compound	case	method	remark	diagonal component of the isotropic elastic dipole tensor, P$_{11}$ = P$_{22}$ = P$_{33}$ (charge state 0, positive for lattice expansion) [eV]
elemental silicon (Si)	molybdenum in an interstitial position, at the global minimum of its migration energy profile	HSE	the same calculation in r2SCAN missed its lab check	1.7